{"formula": "Ga3InP2Sb2", "sg": "P-4m2", "case": "Si incorporated on the Ga sublattice (next to 4 Sb), substitution level 1/12", "xc": "DFT (PBEsol)", "remark": "doubtful", "substitution energy [eV]": 1.03}
{"formula": "β-BiFeO3(100) surface", "case": "d_slab = 11.1 Å", "xc": "PBEsol+DMFT", "remark": "not the ground state", "largest lasting moment of a d shell in the paramagnet [μB]": 4.711, "largest instantaneous moment of a d shell [μB]": 4.737}
{"formula": "AuGaZr", "sg": "Pnma", "xc": "r2SCAN meta-GGA", "formation energy [eV per atom]": -0.67}
{"formula": "Ba2Ga3In5", "sg": "C222", "case": "Zn incorporated on the In sublattice (site 2 of 4), substitution level 1/15", "xc": "r2SCAN meta-GGA", "substitution energy [eV]": 0.23}
{"formula": "Cs2AgCl", "sg": "Cmcm", "case": "(001) surface, 4.9 Å film", "xc": "HISS", "calculated band gap [eV]": 0.76}
{"formula": "Cu5LaY4", "sg": "P4/mmm", "case": "Lu incorporated on the Y sublattice (site 2 of 2), substitution level 1/16", "xc": "DFT (PBEsol)", "substitution energy [eV]": -0.06}
{"formula": "Ga2NAs", "sg": "Pm", "case": "P substituting for N (site 3 of 3), 1 in 6", "xc": "SevenNet-0 (machine-learned potential)", "remark": "doubtful: the reference from which the result counts may be unsound", "substitution energy [eV]": -0.73}
{"formula": "In2SSc2", "sg": "R-3m", "case": "neutral interstitial O atom, 35-atom simulation cell", "xc": "DFT (PBEsol)", "density of states within about 0.4 eV of the Fermi level [states/eV per atom]": 0.565}